First-principles data

Compound & Symmetry & System & Functional & Remark & Result \\
\hline
Hf2VS2Se4 & C2, monoclinic & - & DFT-HSE06 & - & density of states within about 0.2 eV of the Fermi level 0.037 states/eV per atom; spin polarisation near the Fermi level 66.28 %; largest spin moment on one atom 1.192 μB \\
La2Cu2GeSn & P-6m2, hexagonal & - & vdW-DF3-opt2 & doubtful: the average over energy may be far from the value at the Fermi level itself, and can even change the other way & density of states within about 0.2 eV of the Fermi level 0.397 states/eV per atom \\
V2Nb2GeSi & P4mm, tetragonal & - & DFT-r2SCAN & - & density of states within about 0.2 eV of the Fermi level 0.502 states/eV per atom \\
Ag5Pd & Cmmm, orthorhombic & +2.4% biaxial strain in the (100) plane, other dimensions held & DFT-HSE06 & - & density of states within about 0.2 eV of the Fermi level 0.213 states/eV per atom; energy relative to the unstrained cell 12.13 meV/atom; mean in-plane stress, positive in tension 4.332 GPa \\
Hf4AlSiC2 & P-6m2 & - & DFT (LDA) & - & density of states within about 0.2 eV of the Fermi level 0.379 states/eV per atom \\
SnInPd & P6_3mc, hexagonal & - & mBEEF & - & density of states within about 0.2 eV of the Fermi level 0.350 states/eV per atom \\
In2Al2PN3 & P3m1 & - & SCAN & - & density of states within about 0.2 eV of the Fermi level 0.052 states/eV per atom \\
Cd4SSe2Te & C2/m & - & DFT-PBEsol & - & density of states within about 0.2 eV of the Fermi level 0.177 states/eV per atom \\
Ga3Au2Y & P6/mmm, hexagonal & on the lattice of YRh2Ga3 & DFT-r2SCAN & - & density of states within about 0.2 eV of the Fermi level 0.253 states/eV per atom; Drude plasma energy (mean over directions) 5.991 eV; Drude plasma energy (in the basal plane) 6.168 eV; Drude plasma energy (along c) 5.620 eV; resistivity times mean free path, ρλ (mean over directions) 13.75 10⁻¹⁶ Ω m²; resistivity times mean free path, ρλ (in the basal plane) 12.69 10⁻¹⁶ Ω m² \\
V2CGe & P63/mmc & - & BLYP & - & density of states within about 0.2 eV of the Fermi level 0.696 states/eV per atom \\
Ga2Fe2Ge & P-3m1, trigonal & - & DFT (LDA) & not the ground state & density of states within about 0.2 eV of the Fermi level 0.953 states/eV per atom; spin polarisation near the Fermi level -68.21 %; largest spin moment on one atom 1.572 μB \\
CrB-type niobium monoboride & - & - & DFT-r2SCAN & - & density of states within about 0.2 eV of the Fermi level 0.231 states/eV per atom; mean Fermi velocity 6.121 10⁵ m/s; Drude plasma energy (mean over directions) 4.933 eV; resistivity times mean free path, ρλ (mean over directions) 14.09 10⁻¹⁶ Ω m² \\
IrCoW & Imm2, orthorhombic & - & WC & - & density of states within about 0.2 eV of the Fermi level 1.052 states/eV per atom; mean Fermi velocity 3.128 10⁵ m/s; spin polarisation near the Fermi level -32.62 %; largest spin moment on one atom 0.910 μB \\
Fe5W3 & R32 & - & DFT-PBEsol & - & density of states within about 0.2 eV of the Fermi level 1.116 states/eV per atom; spin polarisation near the Fermi level -15.51 %; shear modulus (Hill average) 111.7 GPa; Young's modulus (Hill average) 290.4 GPa; elastic constant C11 383.6 GPa; elastic constant C12 153.5 GPa \\
Fe2Pb2OS2F2 & I4/mmm, tetragonal & - & DFT (LDA) & - & density of states within about 0.2 eV of the Fermi level 0.581 states/eV per atom; spin polarisation near the Fermi level -45.55 %; largest spin moment on one atom 3.092 μB \\
Sn3IrCa & I4mm, tetragonal & - & rev-vdW-DF2 & - & density of states within about 0.2 eV of the Fermi level 0.367 states/eV per atom \\